Calculated properties

| Formula | System | Functional | Remark | Result |
|---|---|---|---|---|
| InGaZnO₄ in the amorphous phase | Ga atom (bonded to 4 O; 2.76 Å from the defect) at an O vacancy holding two H (charge 0; as two H on metals; the missing O was bonded to 3 In and 1 Zn; nearest metals Zn at 1.9 Å, In at 2.2 Å, In at 2.2 Å, In at 2.3 Å and Zn at 3.0 Å) | HSE06 on r2SCAN geometries | such values missed their lab check; a learned potential made the glass | ⁷¹Ga quadrupole coupling C_Q (eQV_zz/h) -19.1 MHz |
| amorphous multicomponent oxide with In, Ga and Zn cations in a mole ratio of 1:3:2 | Ga atom (bonded to 4 O; 3.19 Å from the defect) at an O vacancy (charge 0; the missing O was bonded to 1 In and 3 Ga; nearest metals Ga at 1.4 Å, Ga at 1.5 Å, Ga at 2.4 Å, In at 2.4 Å and Ga at 3.2 Å) | r2SCAN meta-GGA | such values missed their lab check; a learned potential made the glass | ⁷¹Ga quadrupole coupling C_Q (eQV_zz/h) 16.0 MHz; ηQ 0.13 |
| amorphous multicomponent oxide with In, Ga and Zn cations in a mole ratio of 1:2:1 | Ga atom (neighbours O at 1.88, 1.93, 1.96 and 2.02 Å; H at 1.60 Å; nearest metal Ga at 2.80 Å; 1.6 Å from the defect) at an O vacancy holding one H (charge -1; as H on metal; the missing O was bonded to 1 In and 2 Ga; nearest metals In at 1.6 Å, Ga at 1.7 Å, Ga at 2.0 Å, Zn at 3.4 Å and In at 3.8 Å) | HSE06 on r2SCAN geometries | such values missed their lab check; a learned potential made the glass; metals trap two of the electrons, and in HSE06 such forms are almost never as stable as charge +1; the sign means little, as η is near 1 | ⁷¹Ga quadrupole coupling C_Q (eQV_zz/h) -26.1 MHz; ηQ 0.95 |
| amorphous multicomponent oxide with In, Ga and Zn cations in a mole ratio of 2:2:1 | Ga atom (bonded to 4 O at 1.81 to 1.87 Å) (the higher in coupling of 2 such), defect-free quenched configuration #8 | LAK on r2SCAN geometries | such values missed their lab check; a learned potential made the glass | ⁷¹Ga quadrupole coupling C_Q (eQV_zz/h) 16.9 MHz |
| amorphous multicomponent oxide with In, Ga and Zn cations in a mole ratio of 4:2:3 | Ga atom (bonded to 4 O; 3.84 Å from the defect) at an O vacancy holding two H (charge +2; as one H on metal and a hydroxyl; the missing O was bonded to 2 In and 2 Ga; nearest metals Ga at 1.8 Å, Ga at 2.2 Å, In at 2.4 Å, In at 2.5 Å and Zn at 3.5 Å) | r2SCAN meta-GGA | such values missed their lab check; a learned potential made the glass | ⁷¹Ga quadrupole coupling C_Q (eQV_zz/h) -10.2 MHz; ηQ 0.19 |
| amorphous multicomponent oxide with In, Ga and Zn cations in a mole ratio of 1:4:1 | Ga atom (bonded to 4 O; 3.60 Å from the defect) at an O vacancy holding one H (charge +1; as H on metal; the missing O was bonded to 3 Ga; nearest metals Ga at 1.8 Å, Ga at 2.0 Å, Ga at 2.1 Å, Ga at 2.8 Å and Ga at 3.4 Å) | LAK on r2SCAN geometries | such values missed their lab check; a learned potential made the glass | ⁷¹Ga quadrupole coupling C_Q (eQV_zz/h) -17.0 MHz |
| amorphous multicomponent oxide with In, Ga and Zn cations in a mole ratio of 2:1:1 | Ga atom (bonded to 4 O at 1.81 to 1.87 Å), defect-free quenched configuration #3 | LAK on r2SCAN geometries | such values missed their lab check; a learned potential made the glass | ⁷¹Ga quadrupole coupling C_Q (eQV_zz/h) 12.2 MHz |
| amorphous Ga-Zn oxide (Ga:Zn = 2:1) | Ga atom (with a share of the trapped electrons; neighbours O at 1.86, 1.91, 2.05 and 2.08 Å; nearest metal Zn at 2.35 Å; 1.82 Å from the defect) at an O vacancy (charge 0; the missing O was bonded to 1 Ga and 2 Zn; nearest metals Zn at 1.3 Å, Ga at 1.8 Å, Zn at 2.8 Å, Ga at 3.0 Å and Zn at 3.1 Å) | HSE06 on r2SCAN geometries | such values missed their lab check; a learned potential made the glass; includes a lasting rearrangement of the glass; the sign means little, as η is near 1 | ⁷¹Ga quadrupole coupling C_Q (eQV_zz/h) -16.2 MHz; ηQ 0.92 |